Calculated properties

According to PBEsol, In at the Zn position (8-fold site) in cubic ruthenium zinc antimonide Ru₉Zn₇Sb₈ (No. 225) (substitution level 1/7) has a substitution energy of 0.99 eV.
At the LDA level, Pd at the Cu position in hexagonal Cu-Sn compound Cu₃Sn (No. 194) (substitution level 1/18) (remark: doubtful: it includes the strain energy of another functional's geometry) shows a substitution energy of -0.75 eV.
At the HSE06 level, S at the O position (2-fold site) in monoclinic indium titanium oxide In₂Ti₂O₇ (No. 12) (substitution level 1/21) (remark: doubtful: it includes the strain energy of another functional's geometry) shows a substitution energy of 3.88 eV.
At the SevenNet-0 (machine-learned potential) level, Ge substituting for Al (site 4 of 6) in Al3As2Sb (P1) (1 in 12) shows a substitution energy of 0.88 eV.
At the MACE-MPA-0 (machine-learned potential) level, Ta at the Hf position in orthorhombic zinc hafnium oxide Zn₂HfO₄ (No. 55) (substitution level 1/4) shows a substitution energy of 2.03 eV.
At the PBEsol level, Bi substituting for S (site 1 of 2) in Cd5S3Se2 (Immm) (1 in 9) (remark: doubtful: it relaxed to a cell whose proportions differ from the given one's by over 8%) shows a substitution energy of 2.50 eV.
At the HSE06 level, Cl at the S position (next to 1 Sb) in triclinic Ba₃Cu₂Rb₂S₁₀Sb₂ (No. 2) (substitution level 1/20) shows a substitution energy of -0.54 eV.
According to r2SCAN, W at the Mo position in tetragonal tin molybdenum oxide SnMoO₄ (No. 109) (substitution level 1/4) (remark: not the ground state; doubtful) has a substitution energy of -0.05 eV.